Na2Ba4W2O11 (Amm2, no. 38) by HSE06 hybrid DFT → calculated band gap 4.85 eV
CsPdPu2S4 (Cmcm) by HSE06 hybrid DFT → calculated band gap 0.00 eV
C30H28O4S4 (P-1) by HSE06 hybrid DFT → calculated band gap 3.91 eV
BaAg2GeF8 (P2/m) by HSE06 hybrid DFT → calculated band gap 3.83 eV
Ca2MgSn9 (P4/mmm) by r2SCAN meta-GGA → calculated band gap 0.00 eV
CeUVO6 (P-31c, no. 163) by HSE06 hybrid DFT → calculated band gap 2.02 eV
KTlZnCl6 (P312, no. 149) by HSE06 hybrid DFT → calculated band gap 3.63 eV
CeInSn2Br8 (P2/m) by HSE06 hybrid DFT → calculated band gap 2.53 eV